The recoil ejection of SiCl from the surface of (100) silicon substrate, originally bare with buckled dimers in a p(2×2) pattern, that has taken up 3.4 × 10¹⁴ Cl atoms cm⁻² (kick along the outward normal to the group SiCl as a whole, which has 3 Si-Si bonds to the surface and whose Si lies 1.94 Å below the highest atom, 1.18 nm² cell at 0 K) was studied in DFT (r2SCAN), where its mean length of its Si-Si bonds to the surface (before the kick) equals 2.37 Å, its Si-Cl bond length within the group (before the kick) equals 2.06 Å and its net Bader charge on the group before the kick equals -0.01 e.